First-principles data

Q: What does r2SCAN+rVV10 give for H2O adsorbed on a full inhibitor layer of N,N-dimethylaniline (bound by PhNMe2 → C8H10N* + ½ H2; 2.0 per nm²) on clean (110) surface of tungsten (1.48 nm² of surface per supercell)?
A: The μ_cell(after adsorption) − μ_cell(before adsorption), positive for the positive end outward is -0.05 e Å, the Φ(with adsorbate) − Φ(without adsorbate) is 0.05 eV, the vibrational zero-point term in the adsorption energy is 0.04 eV and the ΔS_ads (harmonic, 250 °C, 1 bar) is -100 J/(mol K).

Q: What does rev-vdW-DF2//r2SCAN+rVV10 give for the reaction O-H* + Hf(NMe2)4 → O-Hf(NMe2)3* + HNMe2 (Hf(NMe2)4 = tetrakis(dimethylamido)hafnium) at a full inhibitor layer of 3-hexyne (bound by hexyne + H* → C6H11*; 3.1 per nm²), less one molecule per cell, on TiN(111) surface with a full O monolayer at bulk-continuation N sites, one in three O present as O-H (1.62 nm² of surface per supercell) (remark: not checked against measurements; other bonds change too)?
A: The final-state energy with products adsorbed, relative to reactants at infinite separation is 0.62 eV and the net reaction energy with reactants and products at infinite separation is -0.86 eV.

Q: What does rev-vdW-DF2//r2SCAN+rVV10 give for the reaction O-[C5H10F3Si]* + Hf(NMe2)4 → O-Hf(NMe2)3* + [C5H10F3Si]NMe2 (Hf(NMe2)4 = tetrakis(dimethylamido)hafnium) at a full inhibitor layer of (dimethylamino)dimethyl(3,3,3-trifluoropropyl)silane (bound by SiMe2(C2H4CF3)(NMe2) + H* → SiC5H10F3* + C2H7N; 1.7 per nm²) on a-HfO2 with a surface OH coverage of 6.7 per nm² (1.19 nm² of surface per supercell) (remark: not checked against measurements; an unconfirmed saddle; one patch of a glass that a learned potential made; other bonds change too)?
A: The TS energy relative to separated reactants is 0.57 eV and the Ea from the adsorbed state is 1.23 eV.

Task: estimate the r2SCAN+rVV10 result for HfCl4 adsorbed on a full inhibitor layer of phenol (bound by phenol + OH* → C6H5O* + H2O; 4.1 per nm²) on a-SiO2 with a surface OH coverage of 4.1 per nm² (1.45 nm² of surface per supercell) (remark: one patch of a glass that a learned potential made; the slab has a lower form).
Answer: nearest-neighbor distance from the molecule's Cl to inhibitor H 2.84 angstrom, elevation of the precursor's Hf above the highest non-hydrogen atom of the undisturbed layer 0.3 angstrom and total Bader charge of the adsorbed molecule -0.01 e

Task: estimate the transition-state theory on optB88-vdW//r2SCAN+rVV10 result for (cyclopentadienyl)tris(dimethylamido)hafnium adsorbed on a full inhibitor layer of butyl(dimethylamino)dimethylsilane (bound by SiMe2(nBu)(NMe2) → SiC8H20N* + ½ H2; 1.9 per nm²) on bare Ru(0001) (1.57 nm² cell) (remark: not checked against measurements; with estimated vibrations).
Answer: Arrhenius Ea for molecular desorption at 250 °C 0.92 eV, log10 of the rate constant for non-dissociative desorption in s⁻¹ at 150 °C 8.2, log10 of the rate constant for non-dissociative desorption in s⁻¹ at 250 °C 10.3 and log10 of the rate constant for non-dissociative desorption in s⁻¹ at 350 °C 11.7

Q: What does transition-state theory on r2SCAN+rVV10 give for the reaction Ru(EtCp)(dmpd) → Ru(dmpd)* + EtCp* (Ru(EtCp)(dmpd) = (2,4-dimethylpentadienyl)(ethylcyclopentadienyl)ruthenium) at a full inhibitor layer of aniline (bound by aniline → C6H6N* + ½ H2; 5.4 per nm²) on clean (111) surface of copper (supercell area 1.48 nm², p_gas = 10 Pa) (remark: not checked against measurements; a surface atom is drawn up, over an unknown barrier; from a constrained structure, not a true saddle; the final products' energy is unknown; with estimated vibrations)?
A: The log10(r_net / s⁻¹) per site at 150 °C, competing reactions neglected is -36.1, the log10(r_net / s⁻¹) per site at 250 °C, competing reactions neglected is -29.4 and the log10(r_net / s⁻¹) per site at 350 °C, competing reactions neglected is -24.9.